compound; case; functional; remark; result
the gas-phase ligand exchange PtH2(MeCp)(CH3) + SiH4 → PtH3(MeCp) + SiH3CH3; -; r2SCAN-D4//ωB97X-D3(BJ); not checked against measurements; ΔrH(298 K) -63.7 kJ mol⁻¹
ligand redistribution SiHI2CH2CH3(g) + Zn(C2H5)2(g) → SiI2(CH2CH3)2(g) + ZnH(C2H5)(g); -; CCSD(T)//ωB97X-D3(BJ); not checked against measurements; ΔrH(298 K) -35.8 kJ mol⁻¹
homogeneous gas-phase protolytic reaction between W(OH)2F4 and H2O producing W(OH)3F3 and HF; -; r2SCAN-D4//ωB97X-D3(BJ); the same calculation in ωB97M-V missed its lab check on transition metals' reaction enthalpies; ΔrH(298 K) 24.7 kJ mol⁻¹
homogeneous gas reaction In(CH3)3 + O → In(CH2)(CH3)2 + OH (abstraction by O); -; CCSD(T)//ωB97X-D3(BJ); -; ΔrH(298 K) -7.6 kJ mol⁻¹
homogeneous gas-phase protolytic reaction between SnClF3 and HF producing SnF4 and HCl; -; CCSD(T)//ωB97X-D3(BJ); -; ΔrH(298 K) 37.9 kJ mol⁻¹
the gas-phase ligand exchange RuH(O)F3 + SiH4 → RuH2(O)F2 + SiH3F; -; CCSD(T)//ωB97X-D3(BJ); "not checked against measurements; a species has a lower, rearranged form"; ΔrH(298 K) -167.7 kJ mol⁻¹
the gas-phase protolysis Ti(N(CH3)2)2Cl2 + N2H4 → Ti(N(CH3)2)2(NH2NH)Cl + HCl; -; ωB97M-V//ωB97X-D3(BJ); this method missed its lab check on transition metals' reaction enthalpies; "ΔrH(298 K) 55.0 kJ mol⁻¹; ΔGr at 1 bar and 100 °C 65.4 kJ mol⁻¹; ΔGr at 1 bar and 200 °C 67.9 kJ mol⁻¹; ΔGr at 1 bar and 300 °C 70.1 kJ mol⁻¹; ΔGr at 1 bar and 400 °C 72.2 kJ mol⁻¹"
protonolysis reaction HfCl4 + HN(CH3)2 → Hf(N(CH3)2)Cl3 + HCl in the gas phase; -; ωB97M-V//ωB97X-D3(BJ); this method missed its lab check on transition metals' reaction enthalpies; "ΔrH(298 K) 62.4 kJ mol⁻¹; ΔGr at 1 bar and 100 °C 64.6 kJ mol⁻¹; ΔGr at 1 bar and 200 °C 65.5 kJ mol⁻¹; ΔGr at 1 bar and 300 °C 66.2 kJ mol⁻¹; ΔGr at 1 bar and 400 °C 66.9 kJ mol⁻¹"
gas-phase protolysis MoO2(acac)2 + (CH3)3CNH2 → MoO2((CH3)3CNH)(acac) + Hacac; Hacac: acetylacetone (enol), acac: acetylacetonate; PBE0-D3(BJ)//ωB97X-D3(BJ); the same calculation in ωB97M-V missed its lab check on transition metals' reaction enthalpies; ΔrH(298 K) 48.3 kJ mol⁻¹
the gas-phase ligand exchange ReCl5 + SiH3N(CH3)2 → Re(N(CH3)2)Cl4 + SiH3Cl; -; r2SCAN-D4//ωB97X-D3(BJ); "not checked against measurements; strong spin-orbit coupling is left out"; ΔrH(298 K) -99.6 kJ mol⁻¹
homogeneous gas-phase protolytic reaction between WH(O)2Cl and H2 producing WH2(O)2 and HCl; -; PW6B95-D3(BJ)//ωB97X-D3(BJ); the same calculation in ωB97M-V missed its lab check on transition metals' reaction enthalpies; ΔrH(298 K) 144.7 kJ mol⁻¹
addition channel of the gas-phase RuOF4 + H2S reaction leading to Ru(OH)(SH)F4; -; r2SCAN-D4//ωB97X-D3(BJ); "not checked against measurements; spin-contaminated"; ΔrH(298 K) -52.6 kJ mol⁻¹
vapor-phase conversion of Pt(PF3)3 into PtHI(PF3)3 via HI oxidative addition; -; PW6B95-D3(BJ)//ωB97X-D3(BJ); "the same calculation in ωB97M-V missed its lab check on transition metals' reaction enthalpies; the path may end in a higher isomer of the product"; ΔrH(298 K) -62.7 kJ mol⁻¹
homogeneous gas-phase protolytic reaction between GaF3 and CH3CH2OH producing Ga(CH3CH2O)F2 and HF; -; r2SCAN-D4//ωB97X-D3(BJ); -; ΔrH(298 K) 14.8 kJ mol⁻¹
formation of Al(SiHClCH3)(CH3)Cl from Al(CH3)2Cl and SiHCl via gas-phase insertion; -; PBE0-D3(BJ)//ωB97X-D3(BJ); -; ΔrH(298 K) -205.7 kJ mol⁻¹
vapor-phase conversion of PtCl2(CO) into PtHBrCl2(CO) via HBr oxidative addition; -; PBE0-D3(BJ)//ωB97X-D3(BJ); the same calculation in ωB97M-V missed its lab check on transition metals' reaction enthalpies; ΔrH(298 K) -27.4 kJ mol⁻¹